C transport along the Σ11 (113)/[1-10] symmetric tilt grain boundary in face-centred cubic Au was studied in RPBE (remark: the same calculation in r2SCAN missed its lab check), where its activation energy including any defect formation (along [1-10]) equals 0.50 eV, its activation energy including any defect formation (along [33-2]) equals 0.69 eV, its activation energy in the easiest direction minus the bulk's equals 0.01 eV and its activation energy in the easiest direction minus the bulk's, plus the segregation energy equals -0.42 eV. Within r2SCAN, B grain-boundary diffusion in fcc Cu along the Σ5 (210)[001] symmetric tilt boundary (remark: this method missed its lab check; may depend on the cell's width) is found to have an activation energy including any defect formation (along [1-20]) of 1.45 eV, an activation energy in the easiest direction minus the bulk's of 0.06 eV and an activation energy in the easiest direction minus the bulk's, plus the segregation energy of -1.55 eV. Si diffusion along the Σ5 (210)[001] symmetric tilt grain boundary in bcc Mo was studied in RPBE (remark: the same calculation in r2SCAN missed its lab check), where its activation energy including any defect formation (along [001]) equals 2.61 eV. Within PBEsol, Mn diffusion along the coincidence interface of Cu(001) with TiN(001) (domain-matched at 13:9 surface unit cells, 33.7° twist, TiN carrying strains of 1.5% and 1.5%) (remark: the same calculation in r2SCAN missed its lab check; an idealized interface; may depend on the cell's width) is found to have an activation energy including any defect formation (along [110]) of 1.76 eV, an activation energy including any defect formation (along [-110]) of 1.76 eV, an activation energy in the easiest direction minus the bulk's of -0.27 eV and an activation energy in the easiest direction minus the bulk's, plus the segregation energy of -0.80 eV. Within r2SCAN, Sn grain-boundary diffusion in fcc Rh along the Σ5 (310)[001] symmetric tilt boundary (remark: this method missed its lab check) is found to have an activation energy including any defect formation (along [001]) of 2.20 eV. Within PBEsol, Mo diffusion along the coincidence interface of Ru(0001) with O-terminated α-quartz SiO2(0001) (matched at 13:4 surface cells, rotated by 13.9°, SiO2 strained by -0.9% and -0.9%) (remark: the same calculation in r2SCAN missed its lab check; an idealized interface; a lower path may exist) is found to have an activation energy including any defect formation (along [2-1-10]) of 3.54 eV and an activation energy including any defect formation (along [01-10]) of 3.54 eV. Cl diffusion along the coincidence interface of Cu(111) with two sheets of 2H-MoS2 (domain-matched at 19:12 surface unit cells, 6.6° twist, MoS2 carrying strains of -0.2% and -0.2%) was studied in RPBE+D4 (remark: the same calculation in r2SCAN missed its lab check; an idealized interface), where its activation energy including any defect formation (along [-101]) equals 1.40 eV, its activation energy including any defect formation (along [1-21]) equals 1.40 eV, its activation energy in the easiest direction minus the bulk's equals -0.65 eV and its activation energy in the easiest direction minus the bulk's, plus the segregation energy equals -2.08 eV. Within r2SCAN, Ga diffusing along the (10-12)[1-210] STGB of hcp Ru (remark: this method missed its lab check) is found to have an activation energy including any defect formation (along [1-210]) of 3.51 eV and an activation energy including any defect formation (along [10-1-1]) of 3.93 eV. Within r2SCAN, diffusion of Cu along the coincidence interface between Al(111) and N-terminated TiN(111) (domain-matched at 13:12 surface unit cells, 16.1° twist, TiN carrying strains of -1.7% and -1.7%) (remark: this method missed its lab check; an idealized interface; the clean interface may be only metastable) is found to have an activation energy including any defect formation (along [-101]) of 1.14 eV, an activation energy including any defect formation (along [1-21]) of 1.14 eV, an activation energy in the easiest direction minus the bulk's of -0.25 eV and an activation energy in the easiest direction minus the bulk's, plus the segregation energy of -0.50 eV. interphase-boundary diffusion of Mg along coincidence-matched Cu(111)/O-terminated α-quartz SiO2(0001) (domain-matched at 4:1 surface unit cells, 0° twist, SiO2 carrying strains of 2.8% and 2.8%) was studied in r2SCAN (remark: this method missed its lab check; an idealized interface; the defect probably lies lower away from the interface; may depend on the cell's width), where its activation energy including any defect formation (along [1-21]) equals 2.01 eV, its activation energy in the easiest direction minus the bulk's equals -0.11 eV and its activation energy in the easiest direction minus the bulk's, plus the segregation energy equals -3.26 eV. boron diffusion along the CSL heterointerface of Ru(0001) and Ti-terminated TiN(111) (domain-matched at 16:13 surface unit cells, 13.9° twist, TiN carrying strains of 0.3% and 0.3%) was studied in r2SCAN (remark: this method missed its lab check; an idealized interface), where its activation energy including any defect formation (along [2-1-10]) equals 2.05 eV, its activation energy including any defect formation (along [01-10]) equals 2.05 eV, its activation energy in the easiest direction minus the bulk's equals 0.30 eV and its activation energy in the easiest direction minus the bulk's, plus the segregation energy equals -0.81 eV. Within RPBE, N diffusion along the Σ3 (112)[1-10] symmetric tilt grain boundary in bcc W (remark: the same calculation in r2SCAN missed its lab check) is found to have an activation energy including any defect formation (along [1-10]) of 1.71 eV, an activation energy including any defect formation (along [11-1]) of 1.87 eV, an activation energy in the easiest direction minus the bulk's of 1.03 eV and an activation energy in the easiest direction minus the bulk's, plus the segregation energy of -0.65 eV. Within PBEsol, Mo diffusion along the coincidence interface of Ir(111) with Si-terminated 3C-SiC(111) (matched at 4:3 surface cells, rotated by 30°, SiC strained by 1.9% and 1.9%) (remark: the same calculation in r2SCAN missed its lab check; an idealized interface) is found to have an activation energy including any defect formation (along [-101]) of 4.54 eV, an activation energy including any defect formation (along [1-21]) of 4.54 eV, an activation energy in the easiest direction minus the bulk's of -0.42 eV and an activation energy in the easiest direction minus the bulk's, plus the segregation energy of -0.47 eV. Within RPBE, interfacial diffusion of Al at the Cu(111)/Ru(0001) coincidence interface (surface cell ratio 13:12, misorientation 16.1°, Ru strain ε1 = -2.7%, ε2 = -2.7%) (remark: the same calculation in r2SCAN missed its lab check; an idealized interface) is found to have an activation energy including any defect formation (along [-101]) of 1.44 eV, an activation energy including any defect formation (along [1-21]) of 1.44 eV, an activation energy in the easiest direction minus the bulk's of -0.20 eV and an activation energy in the easiest direction minus the bulk's, plus the segregation energy of -0.56 eV. H diffusion along the coincidence interface of Rh(111) with N-terminated wurtzite AlN(000-1) (domain-matched at 4:3 surface unit cells, 30° twist, AlN carrying strains of -0.1% and -0.1%) was studied in PBEsol (remark: the same calculation in r2SCAN missed its lab check; an idealized interface), where its activation energy including any defect formation (along [-101]) equals 0.30 eV, its activation energy including any defect formation (along [1-21]) equals 0.30 eV, its activation energy in the easiest direction minus the bulk's equals -0.18 eV and its activation energy in the easiest direction minus the bulk's, plus the segregation energy equals -0.12 eV. Within RPBE, interphase-boundary diffusion of Mo along coincidence-matched Rh(111)/O-terminated α-quartz SiO2(0001) (domain-matched at 13:4 surface unit cells, 13.9° twist, SiO2 carrying strains of -1.5% and -1.5%) (remark: the same calculation in r2SCAN missed its lab check; an idealized interface; metastable, as the host can rebuild around the defect; not relaxed in its magnetic state) is found to have an activation energy including any defect formation (along [-101]) of 2.77 eV, an activation energy including any defect formation (along [1-21]) of 2.77 eV, an activation energy in the easiest direction minus the bulk's of -0.92 eV and an activation energy in the easiest direction minus the bulk's, plus the segregation energy of -2.22 eV. intragranular diffusion of O in bulk Ir was studied in RPBE (remark: the same calculation in r2SCAN missed its lab check), where its activation energy including any defect formation equals 2.63 eV. Within PBEsol, F diffusion along the coincidence interface of Cu(111) with β-Si3N4(0001) (domain-matched at 9:1 surface unit cells, 0° twist, Si3N4 carrying strains of -0.3% and -0.3%) (remark: the same calculation in r2SCAN missed its lab check; an idealized interface) is found to have an activation energy including any defect formation (along [-101]) of 2.02 eV, an activation energy including any defect formation (along [1-21]) of 2.02 eV, an activation energy in the easiest direction minus the bulk's of 0.81 eV and an activation energy in the easiest direction minus the bulk's, plus the segregation energy of -1.40 eV. Within PBEsol, Si diffusion along the coincidence interface of Rh(111) with β-Si3N4(0001) (domain-matched at 25:3 surface unit cells, 30° twist, Si3N4 carrying strains of 2% and 2%) (remark: the same calculation in r2SCAN missed its lab check; an idealized interface) is found to have an activation energy including any defect formation (along [-101]) of 3.15 eV, an activation energy including any defect formation (along [1-21]) of 3.15 eV, an activation energy in the easiest direction minus the bulk's of -0.09 eV and an activation energy in the easiest direction minus the bulk's, plus the segregation energy of -0.95 eV. Within RPBE, N diffusion along the coherent interface of Ir(111) with Ru(0001) (surface cell ratio 1:1, misorientation 0°, Ru strain ε1 = 0.5%, ε2 = 0.5%) (remark: the same calculation in r2SCAN missed its lab check; an idealized interface) is found to have an activation energy including any defect formation (along [-101]) of 1.52 eV, an activation energy including any defect formation (along [1-21]) of 1.52 eV, an activation energy in the easiest direction minus the bulk's of -0.49 eV and an activation energy in the easiest direction minus the bulk's, plus the segregation energy of -1.20 eV. lateral Ag transport along the coincidence interface of the (111) face of Cu with the Si-terminated (111) face of 3C-SiC (domain-matched at 13:9 surface unit cells, 13.9° twist, SiC carrying strains of -1.4% and -1.4%) was studied in RPBE (remark: the same calculation in r2SCAN missed its lab check; an idealized interface), where its activation energy including any defect formation (along [-101]) equals 1.38 eV, its activation energy including any defect formation (along [1-21]) equals 1.38 eV, its activation energy in the easiest direction minus the bulk's equals -0.18 eV and its activation energy in the easiest direction minus the bulk's, plus the segregation energy equals -0.30 eV. Within rev-vdW-DF2, Ti diffusion along the coincidence interface of Cu(111) with two sheets of graphene (12:13 surface unit cell match, twist angle 16.1°, graphene strain -1.5% and -1.5%) (remark: the same calculation in r2SCAN missed its lab check; an idealized interface) is found to have an activation energy including any defect formation (along [-101]) of 1.24 eV, an activation energy including any defect formation (along [1-21]) of 1.24 eV, an activation energy in the easiest direction minus the bulk's of -0.53 eV and an activation energy in the easiest direction minus the bulk's, plus the segregation energy of -0.46 eV. Within PBEsol, Cu diffusion along the fcc-Al (001) Σ5 twist grain boundary (remark: the same calculation in r2SCAN missed its lab check; may depend on the cell's width) is found to have an activation energy including any defect formation (along [310]) of 0.87 eV, an activation energy including any defect formation (along [-130]) of 0.80 eV, an activation energy in the easiest direction minus the bulk's of -0.54 eV and an activation energy in the easiest direction minus the bulk's, plus the segregation energy of -0.82 eV. Within RPBE, fluorine diffusion along the CSL heterointerface of W(110) and N-terminated TiN(111) (domain-matched at 14:13 surface unit cells, 0.8° twist, TiN carrying strains of 0.8% and -2.2%) (remark: the same calculation in r2SCAN missed its lab check; an idealized interface; metastable, as the host can rebuild around the defect) is found to have an activation energy including any defect formation (along [-111]) of 3.23 eV, an activation energy including any defect formation (along [1-12]) of 3.23 eV, an activation energy in the easiest direction minus the bulk's of 2.09 eV and an activation energy in the easiest direction minus the bulk's, plus the segregation energy of -1.44 eV.